Computed values

We ran PBE on CaIr₂B₂ [Fddd, orthorhombic] and found that its ρ is 9.97 g/cm3, its formation energy with respect to competing phases is -91 meV/atom, its cohesive energy per atom is 6.49 eV per atom and its Fermi-level density of states is 0.16 per eV per atom.

When Rb₄Co₃F₁₂ [C2/m, monoclinic] is calculated with r²SCAN+U, the ρ is 4.44 g/cm3 and the formation energy with respect to competing phases is 6 meV/atom.

When Ti₈Ge [P6̄2m, hexagonal] is calculated with r2SCAN, the ρ is 4.96 g/cm3, the formation energy with respect to competing phases is 70 meV/atom, the cohesive energy per atom is 4.75 eV per atom and the Fermi-level density of states is 0.93 per eV per atom.

When BiAlO₃ [Cm, monoclinic] is calculated with r²SCAN+rVV10, the ρ is 8.08 g/cm3 and the cohesive energy per atom is 5.30 eV per atom. In the lab, BiAlO3 (perovskite, R3c) shows a density of 8.201 g/cm³ (from unit-cell volume).

When MnAl₃ [Pm3̄m, cubic] is calculated with r2SCAN, the ρ is 3.81 g/cm3, the cohesive energy per atom is 3.69 eV per atom and the Fermi-level density of states is 0.406 per eV per atom. In the lab, MnAl3 (phase not stated) shows a density of 3.896 g/cm³ (X-ray).

We ran r2SCAN on MgCd₂ZnS₄ [I4̄, tetragonal] and found that its ρ is 3.98 g/cm3 and its cohesive energy per atom is 3.20 eV per atom.

We ran r2SCAN on Fe₁₅Ni [R3̄m, rhombohedral] and found that its ρ is 7.99 g/cm3, its formation energy with respect to competing phases is 11 meV/atom, its cohesive energy per atom is 4.68 eV per atom and its Fermi-level density of states is 0.68 per eV per atom.

When Cu₃Be₂Zn [P4/mmm, tetragonal] is calculated with r2SCAN, the ρ is 7.21 g/cm3, the cohesive energy per atom is 3.57 eV per atom and the Fermi-level density of states is 0.239 per eV per atom.

When SrCd₂Sb₂ [P3̄m1, trigonal] is calculated with PBE, the ρ is 5.89 g/cm3, the formation energy with respect to competing phases is -50 meV/atom, the cohesive energy per atom is 2.22 eV per atom and the Fermi-level density of states is 0.02 per eV per atom.

When Li₈SrGa [Fm3̄m, cubic] is calculated with r2SCAN, the ρ is 1.38 g/cm3 and the cohesive energy per atom is 1.71 eV per atom.

We ran r²SCAN+D4 on AcBr₃ (actinium(III) bromide) [P6₃/mmc, hexagonal] and found that its ρ is 4.75 g/cm3 and its formation energy with respect to competing phases is 220 meV/atom. Experimentally, AcBr3 (P63/m) has a density of 5.85 g/cm³ (printed as specific gravity).

When MnWO₄ (manganese tungsten oxide) [I4₁md, tetragonal] is calculated with PBEsol, the ρ is 7.60 g/cm3. As measured, MnWO4 (huebnerite, P2/c) has a density of 7.12 g/cm³ (specific gravity).

When Ca₂CoO₄ [P2₁/c, monoclinic] is calculated with r²SCAN+U, the ρ is 3.69 g/cm3 and the formation energy with respect to competing phases is 69 meV/atom.

We ran PBE on LaMnO₄ [I4₁/amd, tetragonal] and found that its ρ is 4.69 g/cm3 and its cohesive energy per atom is 5.88 eV per atom.

We ran r2SCAN on TaCoP [Pnma, orthorhombic] and found that its ρ is 11.97 g/cm3, its formation energy with respect to competing phases is -64 meV/atom, its cohesive energy per atom is 6.16 eV per atom and its Fermi-level density of states is 0.43 per eV per atom.

We ran r2SCAN on GdPdBi [F4̄3m, cubic] and found that its ρ is 10.31 g/cm3, its formation energy with respect to competing phases is -138 meV/atom and its cohesive energy per atom is 4.49 eV per atom.